DFT results

r2SCAN+rVV10 run on hydroxylated m-HfO2(-111) slab with 2.3 singly coordinated and 2.3 bridge-bonded OH groups per nm² of surface, I atom (bonded to Ti) of intact adsorbed TiI4, coverage 0.76 per nm² (remark: a bond of the surface opens) finished: bond length I-Ti = 2.67 Å, height above the adsorbate-free surface's top heavy atom = 2.9 Å